First-principles data

Calculations on Bi4Au4O4SeS3 (Imm2) with SG4 (remark: doubtful: it includes the strain energy of another functional's geometry) yield an enthalpy of mixing ΔH_mix from the Cmme end members AuBiOS and AuBiOSe of 2.021 meV/atom.